Within DFT (r2SCAN), Al7Mn3Sc3Si5 in #194 is found to have a mean Bader basin volume (Sc) of 10.7 Å³, a mean Bader basin volume (Mn) of 16.5 Å³, a mean Bader basin volume (Al) of 13.0 Å³ and a mean Bader basin volume (Si) of 18.3 Å³. Within DFT (r2SCAN), InAg5La6 in #65 is found to have a mean Bader charge (La) of 1.30 e, a mean Bader charge (Ag) of -1.30 e and a mean Bader charge (In) of -1.26 e.